When an O atom (bonded to 1 In and 2 Ga; 3.58 Å from the defect) at an O vacancy (charge 0; the missing O was bonded to 2 Ga and 1 Zn; nearest metals Ga at 1.7 Å, Ga at 1.8 Å, Zn at 1.9 Å, Zn at 2.9 Å and Zn at 3.6 Å) in amorphous InGaZnO4 with a low mass density of 5.24 g cm⁻³ is calculated with r2SCAN (remark: such values missed their lab check; a learned potential made the glass), the ¹⁷O quadrupole coupling constant (C_Q) is 6.27 MHz and the quadrupolar asymmetry parameter η_Q is 0.07.